First-principles data

* Ga3Co8Mn4Si in Pm-3m, #221: r2SCAN shear modulus 112 GPa, Young's modulus 284 GPa
* Al2Sr2O5 in Ima2, #46: r²SCAN+rVV10 shear modulus 65 GPa, Young's modulus 169 GPa
* inverse spinel nickel ferrite in Imma, #74: r²SCAN+U+rVV10 shear modulus 75 GPa, Young's modulus 200 GPa [experiment: NiFe2O4 (Fd-3m): Young's modulus 180 GPa; NiFe2O4 (trevorite, Fd-3m): shear modulus 71.3 GPa (ultrasonic)]
* ZrNa2I6 in R-3, #148: r²SCAN+rVV10 shear modulus 7 GPa, Young's modulus 19 GPa
* ZnBa2O3 in Pnma, #62: r2SCAN shear modulus 40 GPa, Young's modulus 103 GPa
* HoRbP2O7 in P21/c, #14: r²SCAN+rVV10 shear modulus 26 GPa, Young's modulus 65 GPa
* RuV15P64 in C2, #5: r2SCAN shear modulus 64 GPa, Young's modulus 153 GPa
* PdMnAs in F-43m, #216: r2SCAN shear modulus 14 GPa, Young's modulus 40 GPa